DFT results

compound & symmetry & system & experiment & functional & remark & result \\
\hline
nevskite (bismuth monoselenide) & - & neutral vacancy on the Bi sublattice (V(Bi)) (site 3 of 3), 36-atom cell, Bi-rich & - & optB88-vdW & doubtful: it includes the strain energy of another functional's geometry & defect formation energy 1.79 eV \\
anatase HfO2 & I41/amd & - & HfO2 (phase not stated): band gap 6.0 eV (gate dielectric) & HSE06 & - & calculated energy gap 6.11 eV \\
B6P5N & P31m, no. 157 & - & - & LDA & doubtful: it includes the strain energy of another functional's geometry & enthalpy of mixing ΔH_mix from the P63mc end members BN and BP 172.8 meV per atom \\
BaSrCuO3 & C2/m & - & - & GGA-PBE & - & lattice parameter a 13.63 angstrom; b-axis lattice constant 3.697 angstrom; c 8.156 angstrom; D_calc 5.703 g/cm³; average nearest-neighbour interatomic distance 2.199 angstrom; angle β between the conventional lattice vectors a and c 107.5 deg \\
ordered CdSe0.5Te0.5 (11-20) & P3m1, no. 156 & 8.9 Å film & - & r²SCAN & - & E_vac − E_VBM 5.85 eV \\
MnP-type platinum monogermanide (100) & Pnma, no. 62 & 11.5 Å film & - & GGA-PBEsol & - & density of states within about 0.2 eV of the Fermi energy 0.326 states/eV per atom \\
LiOsO3 & R-3c & - & - & AM05 & - & density of states within about 0.4 eV of the Fermi energy 0.542 states/eV per atom \\
ilmenite-type magnesium metastannate (0001) & R-3, no. 148 & 14.1 Å film & - & revPBE+D3(BJ) & - & electron affinity (EA) 3.28 eV \\
Rb2KCrF6 & Fm-3m, no. 225 & Cr-site In (In(Cr)), 1 in 4 & - & GGA-PBE & - & total spin magnetic moment of the cell 9 μ_B; largest local magnetic moment (spin contribution) 2.811 μ_B \\
Mg4PBr5 & P-62m & (10-10) surface, 6.8 Å film & - & revPBE+D3(BJ) & doubtful: it includes the strain energy of another functional's geometry & surface energy σ 0.26 J/m² \\
BeTiNi2 & P4/mmm & - & - & GGA-PBEsol & - & formation energy -0.42 eV per atom \\
Cd3SSeTe & Imm2 & (100) surface, 8.9 Å film & - & LAK & - & E_vac − E_VBM 5.67 eV \\